Computed values

| Compound | Case | Functional | Remark | ω$_{harm}$ [cm-1] |
|---|---|---|---|---|
| dried amorphous SiO2, with strained, exposed Si and 1.4 free OH per nm² | band of the symmetric Si-C stretch of CH3 bonded to Si (mixed with the motion of the slab's own bonds; symmetric Si-O stretch of O bonded to two Si; one mode per cell) at the reacting site after the step O-H* + SiMe3(NMe2) → O-SiMe3* + HNMe2, 1.5 nm² cell | rev-vdW-DF2 | such values missed their lab check in r2SCAN+rVV10; one small patch, and a learned potential made the glass; the product may have lower forms; less sure, as it couples to atoms that were held | 564 |